Computed values

rev-vdW-DF2 on r2SCAN+rVV10 geometries run on glassy GeS2, reaction S-S + HBr → S-Br + H-S of one molecule with one S-S bond, at one 2.06 Å bond picked for a low transition state, with the attacked S bonded to 1 S and 1 Ge, and the leaving S to 2 S at an angle of 107° to the bond (remark: not checked against measurements; a learned potential made the glass) finished: ΔE(free molecule + empty glass → pre-reaction complex) = -0.38 eV
PBE0-D3(BJ) on r2SCAN+rVV10 geometries run on Si40O40N18C10H14 model of amorphous SiOCN with 11 at.% hydrogen, reaction Si-O + HBr → Si-Br + H-O of one molecule with one Si-O bond, attack on Si bonded to 3 O and 1 N, cleaving one typical 1.62 Å bond to O that bridges 2 Si at 120° (remark: not checked against measurements; the glass is a bond-switching model) finished: ΔE(free molecule + empty glass → pre-reaction complex) = -0.51 eV
r2SCAN+rVV10 run on hydrogenated amorphous SiC with 42 atomic percent hydrogen (simulated as Si40C44H60), reaction Si-C + H2S → Si-SH + H-C of one molecule with one Si-C bond, single typical site, bond length 1.88 Å, first shell of target Si: 4 C, of leaving C: 2 H and 2 Si, angles to the bond at C: 107°, 108°, 111° (remark: not checked against measurements; the glass is a bond-switching model) finished: ΔE(free molecule + empty glass → pre-reaction complex) = -0.23 eV
r2SCAN+rVV10 run on SiOₓ (amorphous, x = 1.5, cell formula Si44O66), reaction Si-O + HCl → Si-Cl + H-O of one molecule with one Si-O bond, one site picked for a low-lying product, d(Si–O) = 1.63 Å, ∠Si–O–Si = 153°, attacked Si bound to 4 O, leaving O to 2 Si (remark: not checked against measurements; the glass is a bond-switching model) finished: ΔE(free molecule + empty glass → pre-reaction complex) = -0.10 eV
rev-vdW-DF2 on r2SCAN+rVV10 geometries run on amorphous Ga2O3, reaction Ga-O + NH3 → Ga-NH2 + H-O of one molecule with one Ga-O bond, at one 1.78 Å bond picked for a low transition state, with the attacked Ga bonded to 4 O, and the leaving O to 2 Ga at an angle of 140° to the bond (remark: not checked against measurements; a learned potential made the glass; other bonds change too; the search is unsure in glasses with a metal) finished: ΔE(free molecule + empty glass → pre-reaction complex) = 0.06 eV
rev-vdW-DF2 on r2SCAN+rVV10 geometries run on PSG with a 1:8 P:Si atomic ratio (modeled as Si32P4O74), reaction P-O + H2S → P-SH + H-O of one molecule with one P-O bond, single site picked for low TS energy, d(P–O) = 1.58 Å, attacked P coordination 4 O, leaving O coordination 1 P + 1 Si, ∠P–O–Si = 143° (remark: not checked against measurements; the glass is a bond-switching model) finished: ΔE(free molecule + empty glass → pre-reaction complex) = -0.39 eV
r2SCAN on r2SCAN+rVV10 geometries run on amorphous Hf2Si2O5N2, reaction Si-O + NH3 → Si-NH2 + H-O of one molecule with one Si-O bond, at one 1.59 Å bond picked as typical, with the attacked Si bonded to 4 O, and the leaving O to 1 Si and 1 Hf at an angle of 129° to the bond (remark: not checked against measurements; a learned potential made the glass; other bonds change too; the search is unsure in glasses with a metal) finished: ΔE(free molecule + empty glass → pre-reaction complex) = 1.73 eV
rev-vdW-DF2 on r2SCAN+rVV10 geometries run on glassy As2Se3, reaction As-Se + HCl → As-Cl + H-Se of one molecule with one As-Se bond, at one 2.4 Å bond picked as typical, with the attacked As bonded to 3 Se, and the leaving Se to 1 Se and 1 As at an angle of 97° to the bond (remark: not checked against measurements; a learned potential made the glass; includes a lasting rearrangement of the glass) finished: ΔE(free molecule + empty glass → pre-reaction complex) = -0.45 eV
rev-vdW-DF2 on r2SCAN+rVV10 geometries run on silicon-rich hydrogenated amorphous silicon nitride (SiN:H) with 13% H (modelled as Si52N56H16), reaction Si-Si + H2 → Si-H + H-Si of one molecule with one Si-Si bond, at one 2.6 Å bond picked for a low transition state, with the attacked Si bonded to 2 N and 2 Si, and the leaving Si to 1 N and 3 Si at angles of 109°, 112° and 126° to the bond (remark: not checked against measurements; the glass is a bond-switching model) finished: ΔE(free molecule + empty glass → pre-reaction complex) = -0.12 eV
r2SCAN+rVV10 run on glassy WO3, reaction W-O + H2 → W-H + H-O of one molecule with one W-O bond, at one 1.7 Å bond picked for a low product, with the attacked W bonded to 4 O, and the leaving O to 1 W (remark: not checked against measurements; a learned potential made the glass; its cells are open ones, with large voids; the search is unsure in glasses with a metal) finished: ΔE(free molecule + empty glass → pre-reaction complex) = -0.10 eV
r2SCAN+rVV10 run on hydrogen-free silicon oxycarbide glass with 9 atomic percent carbon (simulated as Si42C10O64), reaction Si-O + CH3OH → Si-OCH3 + H-O of one molecule with one Si-O bond, single 1.67 Å bond picked for low TS energy, attacked Si 4-fold coordinated by O, leaving O 2-fold coordinated by Si, bond angle at that O 158° (remark: not checked against measurements; the glass is a bond-switching model; other bonds change too) finished: ΔE(free molecule + empty glass → pre-reaction complex) = -1.14 eV
PBE0-D3(BJ) on r2SCAN+rVV10 geometries run on a-SiO2 (normal density, bond-switching model), reaction Si-O + H2 → Si-H + H-O of one molecule with one Si-O bond, one site picked for a low-lying product, d(Si–O) = 1.64 Å, ∠Si–O–Si = 143°, attacked Si bound to 4 O, leaving O to 2 Si (remark: not checked against measurements; the glass is a bond-switching model) finished: ΔE(free molecule + empty glass → pre-reaction complex) = -0.15 eV